ωB97M-V/SMD//B3LYP-D4 gives Si-N bond breaking by H2O (H$_{3}$PO$_{4}$-assisted, aqueous, Si3N4 cluster model Si(NH$_{2}$)$_{2}$(OH)-N(SiH$_{3}$)$_{2}$) (3 further explicit waters, etchant at 1 mol/L, associative path) (remark: this method missed its lab check) an electronic energy of the sixth intermediate relative to the separated reactants (adduct) of -118.7 kJ/mol, an electronic energy of the seventh transition state relative to the separated reactants (H transfer) of -86.7 kJ/mol, an electronic energy of the seventh intermediate relative to the separated reactants (adduct) of -89.2 kJ/mol, an electronic energy of the eighth transition state relative to the separated reactants (H transfer) of -83.2 kJ/mol, an electronic energy of the eighth intermediate relative to the separated reactants (adduct) of -131.5 kJ/mol and an electronic energy of the ninth transition state relative to the separated reactants (Si-N breaks) of -113.4 kJ/mol. r2SCAN+rVV10 gives an In atom (in C10H14InO4; bonded to 4 O, and to 2 O of the surface) of the adsorbed product of the step O-H* + In(acac)3 → O-In(acac)2* + Hacac on amorphous InGaZnO$_{4}$ with 6.9 OH groups/nm² (coverage 0.86 per nm²) (remark: one small patch, and a learned potential made the glass; the surface is metastable, as it has a lower form; the product may have lower forms) a shortest bond length In-O of 2.11 Å, a longest bond length In-O of 2.19 Å, a shortest bond length In-O (to the surface) of 2.09 Å, a longest bond length In-O (to the surface) of 2.21 Å and a height above the adsorbate-free surface's top heavy atom of 0.9 Å. HISS predicts that missing O atom near the interface of a SiO$_{2}$ film on Si(110) (0.6 Å into the amorphous SiO2 from interface 2, at a site bonded to 2 Si) (remark: one site in one model; one charge is only metastable; not converged with the cell's size; the same calculation in HSE06 missed its lab check) has a transition level above valence band of Si (+2/0) of -1.23 eV. HSE06 (partly with r2SCAN force constants) + T-matrix and Boltzmann transport predicts that $\mathrm{H_{i}}$ in zinc-blende GeSi in F$\bar{4}$3m (ordered model, charge -1, no free-carrier scattering, 1e20 defects/cm³, 300 K, relaxation-time approximation) (remark: the same calculation in r2SCAN missed its lab check on dopants that give free carriers; from a small supercell, whose images affect the defect strongly; the real, disordered material conducts heat much less well) has a phonon frequency (below which 50% of the heat is carried) of 1.8 THz and a phonon mean free path (below which 50% of the heat is carried) of 870 nm. r2SCAN ΔSCF on r2SCAN+rVV10 geometries gives a surface Si atom (bonded to 3 Si, and to C of the adsorbate; 0.2 Å below the adsorbate-free surface's top heavy atom) beside reacted AlMe2Cl (split into CH3AlCl (on Si) and CH3 (on Si)) on adsorbate-free Si(100) with buckled Si-Si dimers in a p(2×2) arrangement (coverage 0.85 per nm²) (remark: its lab check passed, but had no case like this; other products may be lower) a core-level Si 2p3/2 binding energy (from the vacuum level of the adsorbate-free surface, calibrated to one measured line) of 104.45 eV, a core-level Si 2p3/2 binding-energy shift (relative to the substrate's own line) of 0.20 eV, an initial-state part of the Si 2p3/2 shift (relative to the substrate's own line) of -0.01 eV and a final-state (screening) part of the Si 2p3/2 shift (relative to the substrate's own line) of 0.21 eV. ωB97M-V/SMD//B3LYP-D4 predicts that TS1 (aqueous Ti–O cleavage by H$_{2}$PO$_{4}$⁻, Ti(OH)$_{3}$-OTi(OH)$_{3}$ cluster model of TiO$_{2}$) (3 further explicit waters, etchant at 1 mol/L, a path on which the metal first binds the new group; at this point: Ti-O forms) has a Ti-O Wiberg bond order (bond to the leaving group) of 0.88, an intrinsic atomic orbital charge on the central Ti of 1.49 e, an intrinsic atomic orbital charge on the leaving O of -0.77 e and a Ti-O Wiberg bond order (forming bond) of 0.07. r2SCAN+rVV10 gives Th at the coincidence interface of Ir(111) with two sheets of graphene (one solute atom per 0.83 nm², matched at 13:16 surface cells, rotated by 13.9°, graphene strained by -0.5% and -0.5%) (remark: not checked against measurements; an idealized interface, with no sites tried inside the graphene) a segregation energy from a substitutional site in bulk Ir (negative if bound) (most stable site) of -5.03 eV. HSE06 on r2SCAN geometries gives a Zn atom (bonded to 4 O; 3.22 Å from the defect) at interstitial H (charge -1; as H on metal; nearest metals Zn at 1.7 Å, In at 1.8 Å, Zn at 2.6 Å, Ga at 3.2 Å and Zn at 3.2 Å) in amorphous multicomponent oxide with In, Ga and Zn cations in a mole ratio of 1:1:4 (remark: such values missed their lab check; a learned potential made the glass; usually not the lowest form at this charge) a quadrupole coupling C_Q of ⁶⁷Zn of 16.1 MHz. ωB97M-V without VV10//ωB97X-D3(BJ) predicts that gaseous BH3(OMe2) (name: (dimethyl ether)trihydridoboron) has a dipole moment of 4.70 D. HISS gives near-interfacial V_O in an amorphous Al$_{2}$O$_{3}$/In$_{3}$GaZn$_{2}$O$_{8}$ bilayer, both layers amorphous (1.2 Å into the amorphous Al2O3 from interface 1, at a site bonded to 3 Al) (remark: one site in one model; one charge is only metastable; the same calculation in HSE06 missed its lab check) a transition level above valence band of amorphous In3GaZn2O8 (+1/0) of 3.50 eV. ωB97M-V//ωB97X-D3(BJ) gives gas-phase CO⁺ formation via e⁻ + RuF(CO)$_{2}$ → RuF(CO) + CO⁺ + 2e⁻ (remark: not checked against measurements) a thermochemical threshold energy at 0 K of 16.28 eV. a collision-limit estimate on ωB97M(2)//PBE0-D3(BJ) predicts that the gas-phase reaction Hf(NMe2)3(OSiH3) → Hf(NMe2)3 + OSiH3 (remark: not checked against measurements) has a log10 of an upper bound on the high-pressure rate constant in s⁻¹ (200 °C) of -46.9, a log10 of an upper bound on the high-pressure rate constant in s⁻¹ (300 °C) of -35.4 and a log10 of an upper bound on the high-pressure rate constant in s⁻¹ (400 °C) of -27.3.